Simulation summary

| crystal | case | method | remark | σEf at the most stable site, over samples, q = +2 [eV] | σEf at the most stable site, over samples, q = 0 [eV] |
|---|---|---|---|---|---|
| V_O in a-In-Ga-O (In:Ga = 2:1) | Fermi level at the conduction band minimum, against ½O2 | HISS | a learned potential made the glass; not checked against measurements | 0.27 | 0.26 |
| oxygen vacancy in 1:3:6 amorphous In-Ga-Zn oxide (In:Ga:Zn cation ratio) | Fermi level at the conduction band minimum, against ½O2 | HSE06 (relaxed in HSE06) | a learned potential made the glass; not checked against measurements | 0.25 | 0.14 |